At the HSE06 hybrid DFT level, monoclinic Ag<sub>4</sub>Cd<sub>2</sub>SiGeS<sub>8</sub> [Pm, no. 6] shows a computed bandgap energy of 2.1 eV.
At the HSE06+D3 level, SnH4 [I-43m] (remark: doubtful: two programs disagree under rev-vdW-DF2) shows a unit-cell parameter a of 5.612 angstrom.
According to SevenNet-l3i5 (machine-learned potential), monoclinic SrAg<sub>2</sub>Se<sub>2</sub> [C2/c, no. 15] has a volume per atom of 26 A^3/atom.
At the HSE06 hybrid DFT level, 27H-SiC [P3m1] (+0.5% biaxial strain in the (0001) plane) shows a lattice strain Δd/d<sub>0</sub> of the (0001) planes of -0.101 %.